According to RPBE//rev-vdW-DF2, Ti(NH)F2(ad) → Ti(HF)NF(ad) on TiN(100) (N/Ti-terminated) (remark: this method puts whole depositions too far uphill) has a ΔE of reaction with adsorbates at infinite separation of 2.63 eV.

According to r2SCAN+rVV10//rev-vdW-DF2, the conversion of Al(CH3CH(CH2)CH3)2 and RuCl4 into Al(CH3CH(CH2)CH3)2Cl and RuCl3 (all adsorbed) on the aluminum-terminated (100) face of RuAl (remark: this method puts whole depositions too far uphill; a bond is so stretched that an adsorbate may be little more than its pieces) has a ΔE of reaction with adsorbates at infinite separation of -0.59 eV.

According to RPBE//rev-vdW-DF2, the surface reaction PF3_ads → PF2_ads + F_ads on CoSi(100), Co/Si termination (remark: not checked against measurements) has a ΔE of reaction with adsorbates at infinite separation of 0.31 eV.

According to rev-vdW-DF2//r2SCAN+rVV10, the reaction In(CH3)3(g) → In(CH3)2* + CH3* (dissociative adsorption) at the two atoms of one dimer (bare Si and bare Si) on otherwise Cl-terminated Si(001)-(2×1) (simulation cell of area 2.36 nm²) (remark: not checked against measurements) has a relative energy of the product (non-interacting reactants taken as zero) of -3.29 eV.

At the rev-vdW-DF2 on r2SCAN+rVV10 geometries level, the reaction Y-O + H2O → Y-OH + H-O of one molecule with one Y-O bond in vitreous Y2O3 (one representative scissile bond (2.49 Å), attacked Y centre bound to 5 O, leaving-group O bound to 4 Y at 102°, 114° and 115° to the scissile bond) (remark: the same calculation in r2SCAN+rVV10 missed its lab check on reaction energies; a learned potential made the glass; other bonds change too; the search is unsure in glasses with a metal; the molecule falls apart with no barrier; the attacked bond doesn't fully break) shows an overall reaction energy from the free gas molecule and guest-free glass to the product (negative if downhill) of 0.73 eV.

According to HSE06-D3(BJ)//r2SCAN+rVV10, the reaction [C4H10O3Si]H* + HfCl4 → [C4H10O3Si]HfCl3* + HCl at a full inhibitor layer of butyltrihydroxysilane (bound by Si(nBu)(OH)3 + NH2* → SiC4H11O3* + NH3; 3.4 per nm²), less one molecule per cell, on amorphous Si3N4 surface with 4.3 NH2 nm⁻² and 4.3 NH nm⁻² (supercell area of 1.16 nm²) (remark: not checked against measurements; its edge-sharing tetrahedra may be unusually reactive; one patch of a glass that a learned potential made; the reference layer relaxed to a lower form; the slab has a lower form) has a reaction energy with the products still adsorbed, referenced to the separated reactants of -0.93 eV and a net reaction energy with reactants and products at infinite separation of -0.60 eV.

According to r2SCAN+rVV10//rev-vdW-DF2, the dissociation of adsorbed CH2C into adsorbed CH2 and adsorbed atomic carbon on the Si-terminated (111) surface of C54 TiSi2 (remark: not checked against measurements; the surface itself rearranges) has a ΔE of reaction with adsorbates at infinite separation of 0.06 eV.

According to RPBE//rev-vdW-DF2, the CH3CN + O → CH2CN + OH reaction with all species adsorbed on W(110) (remark: not checked against measurements) has a ΔE of reaction with adsorbates at infinite separation of 1.70 eV.

At the rev-vdW-DF2 level, the reaction SiH3SiH2SiH2* → SiH3SiH2* + SiH2* on Si-terminated NiSi2(111) (remark: not checked against measurements) shows a ΔE of reaction with adsorbates at infinite separation of -0.24 eV.

At the optB88-vdW//r2SCAN+rVV10 level, the reaction [C4H9S]* + HfCl4 → Cl* + [C4H9S]HfCl3 at a full inhibitor layer of butanethiol (bound by BuSH + OH* → C4H9S* + H2O; 3.3 per nm²) on a-HfO2 with a surface OH coverage of 6.7 per nm² (supercell area of 1.19 nm²) (remark: not checked against measurements; one patch of a glass that a learned potential made) shows a net reaction energy with reactants and products at infinite separation of 0.47 eV.

At the RPBE//r2SCAN+rVV10 level, the reaction CH3* + H* → CH4(g) (recombinative desorption) at the two atoms of one dimer (Ge-CH3 and Ge-H) on otherwise H-terminated Si(001)-(2×1) (surface supercell of 2.36 nm²) (remark: not checked against measurements) shows an E_rxn to fully separated products of 0.54 eV, a ΔEr to the adsorbed product state, prior to desorption of 0.63 eV and a desorption energy of the volatile product of -0.09 eV.

At the r2SCAN+rVV10//rev-vdW-DF2 level, the elementary step AlH(CH3)I* + * → AlH(CH3)* + I* on Al3Ti(110) with Al termination (remark: this method puts whole depositions too far uphill) shows a ΔE of reaction with adsorbates at infinite separation of 0.06 eV.

At the RPBE//rev-vdW-DF2 level, the reaction Ru(cymene)(chd)* → Ru(cyclo[C(CH(CH2)(CH3))CHCHC(CH3)CHCH])(chd)* + H* on Ru(10-15) (chd: 1,3-cyclohexadiene, cymene: p-cymene) (remark: this method puts whole depositions too far uphill) shows a ΔE of reaction with adsorbates at infinite separation of 0.28 eV.

According to rev-vdW-DF2//r2SCAN+rVV10, the reaction AlMe3 → AlMe2* + Me* (AlMe3 = trimethylaluminium) on bare Co(0001) surface (supercell area of 0.84 nm²) (remark: not checked against measurements) has a reaction energy with the products still adsorbed, referenced to the separated reactants of -1.63 eV.

According to optB88-vdW//rev-vdW-DF2, cyclo[C(CH3)CH2CH2CH2CH2]_ads → cyclo[C(CH3)CH2CH2CH2CH]_ads + H_ads at the rhodium (211) surface (remark: not checked against measurements) has a ΔE of reaction with adsorbates at infinite separation of -0.67 eV.

According to RPBE//rev-vdW-DF2, the reaction MoO(OH)Cl2* + H* → MoOCl2* + H2O* on Si-terminated Mo3Si(110) (remark: this method puts whole depositions too far uphill) has a ΔE of reaction with adsorbates at infinite separation of 0.03 eV.

At the rev-vdW-DF2//r2SCAN+rVV10 level, the reaction [C5H7O2]* + Mo(CO)6 → [C5H7O2]Mo(CO)5* + CO at a full inhibitor layer of acetylacetone (enol) (bound by Hacac → C5H7O2* + ½ H2; 3.3 per nm²), less one molecule per cell, on bare Mo(110) surface (supercell area of 1.54 nm²) (remark: not checked against measurements; other bonds change too) shows a reaction energy with the products still adsorbed, referenced to the separated reactants of -1.29 eV and a net reaction energy with reactants and products at infinite separation of -1.38 eV.

According to rev-vdW-DF2//r2SCAN+rVV10, the etch step *IrF + *F → IrF2(g) (the Ir is an adatom, and takes F from the terrace) on (111) surface of iridium carrying 3.9 F per nm² on the terrace (cell area 1.02 nm²) (remark: not checked against measurements; its electronic state is in doubt; the open-shell product is less sure) has an energy of reaction with the products at infinite separation of 4.39 eV and a desorption energy of the gaseous product relative to its most stable adsorbed state found of 3.95 eV.

At the optB88-vdW//rev-vdW-DF2 level, CHNH2* → CNH2* + H* on the N-terminated ε-TaN(10-11) surface (remark: not checked against measurements) shows a ΔE of reaction with adsorbates at infinite separation of -0.33 eV.

According to rev-vdW-DF2 on r2SCAN+rVV10 geometries, the reaction Si-C + HCl → Si-Cl + H-C of one molecule with one Si-C bond in amorphous SiCN:H with a hydrogen content of 39 at.% (simulation cell Si36N22C28H54) (one typical bond, r(Si–C) = 1.91 Å, CN(attacked Si) = 1 N + 3 C, CN(leaving C) = 4 Si, θ at C = 99°, 102°, 108° relative to the bond) (remark: the same calculation in r2SCAN+rVV10 missed its lab check on reaction energies; the glass is a bond-switching model; the molecule splits at another bond first) has an overall reaction energy from the free gas molecule and guest-free glass to the product (negative if downhill) of 0.36 eV.

At the rev-vdW-DF2 level, the surface reaction CH3CH2NHCH3_ads → CH3CHNHCH3_ads + H_ads on NiSi(111), Ni/Si termination (remark: not checked against measurements) shows a ΔE of reaction with adsorbates at infinite separation of -0.34 eV.

According to optB88-vdW//r2SCAN+rVV10, the reaction HfCp(NMe2)3 → Hf(C5H5)(NMe2)2* + NMe2* (HfCp(NMe2)3 = (cyclopentadienyl)tris(dimethylamido)hafnium) at a full inhibitor layer of pyrrole (bound by pyrrole → C4H4N* + ½ H2; 4.0 per nm²) on bare Cu(111) surface (supercell area of 1.48 nm²) (remark: not checked against measurements; a product has no bond to the surface, and might desorb; the inhibitors move aside, over an unknown barrier) has a reaction energy with the products still adsorbed, referenced to the separated reactants of -1.04 eV.

At the r2SCAN+rVV10 level, the reaction Si-O + HF → Si-F + H-O of one molecule with one Si-O bond in vitreous SiO2 (attack on the Si of an SiO4 unit at one 1.63 Å bond chosen for a low saddle point, leaving O shared by 2 Si with a bridging angle of 125°) (remark: this method missed its lab check on reaction energies; a learned potential made the glass) shows an overall reaction energy from the free gas molecule and guest-free glass to the product (negative if downhill) of -0.85 eV.

At the r2SCAN+rVV10//rev-vdW-DF2 level, the reaction MoF5* + Si* → MoF4* + SiF* on Si-terminated hexagonal MoSi2(10-11) (remark: this method puts whole depositions too far uphill; the surface itself rearranges) shows a ΔE of reaction with adsorbates at infinite separation of -0.42 eV.

At the rev-vdW-DF2//r2SCAN+rVV10 level, the reaction O-H* + Hf(NMe2)4 → O-Hf(NMe2)3* + HNMe2 (Hf(NMe2)4 = tetrakis(dimethylamido)hafnium) at a full inhibitor layer of 3-hexyne (bound by hexyne + H* → C6H11*; 2.7 per nm²), less one molecule per cell, on a-TiO2 with a surface OH coverage of 4.1 per nm² (supercell area of 1.46 nm²) (remark: not checked against measurements; one patch of a glass that a learned potential made) shows a reaction energy with the products still adsorbed, referenced to the separated reactants of -2.17 eV.

According to RPBE//r2SCAN+rVV10, the reaction Ga(CH3)2* → GaCH3* + CH3* (decomposition of an adsorbed fragment; the group's CH3 moves to a surface Ga atom that is two bonds from its site, and its Ga atom bonds to a surface As atom that is bonded to its site) at a threefold atom at the trench's edge and the dimer atom that it bears (Ga-CH3 and As-Ga(CH3)2) on otherwise clean GaAs(001)-β2(2×4) (2.55 nm² cell) (remark: not checked against measurements; the surface rearranged as it relaxed) has a ΔE_rxn of 0.33 eV and a reaction energy to the product at the most stable site found of -0.09 eV.

According to r2SCAN+rVV10//rev-vdW-DF2, the CH2CH* → CH2* + CH* reaction on silicon-terminated MnP-type RhSi(011) (axes b < a < c) (remark: not checked against measurements) has a ΔE of reaction with adsorbates at infinite separation of 0.85 eV.

According to r2SCAN+rVV10, the reaction As (adatom) + Si (top layer) → As (top layer) + Si (adatom) (an adatom's exchange into the top layer) on clean Si0.5Ge0.5(001)-(2×1) at the in-plane lattice constant of Si (−2.0% strain) (surface supercell of 2.36 nm²) (remark: not checked against measurements; one random arrangement of the alloy) has a ΔE_rxn of 0.21 eV and a reaction energy to the product at the most stable site found of -0.09 eV.

According to RPBE//rev-vdW-DF2, the reaction CH2NH2* → CHNH2* + H* on Si-terminated IrSi(011) (axes b < a < c) (remark: not checked against measurements) has a ΔE of reaction with adsorbates at infinite separation of 0.34 eV.

According to r2SCAN+rVV10//rev-vdW-DF2, the surface reaction HCN_ads → CN_ads + H_ads on IrAl(110), Al/Ir termination (remark: not checked against measurements) has a ΔE of reaction with adsorbates at infinite separation of -0.39 eV.